PBEsol predicts that Cl6 Eu1 Lu1 in P-6 has a volume of 23.2 Å³ per atom. PBE0 predicts that N4 O3 Sc2 Si3 in P-42_1m has a calculated band-gap energy of 4.39 eV. PW91+SOC gives a nanosheet of carbon (C) a calculated band-gap energy of 0.00 eV. r2SCAN predicts that Co2 Ir1 Ni1 in P3m1 has a DOS within ~0.2 eV of E_F of 0.861 states/eV per atom, an average v_F of 3.300 10⁵ m/s, an electron spin polarization in an energy window around E_F of -51.88 % and a highest spin magnetic moment among all atomic sites of 1.967 μ_B.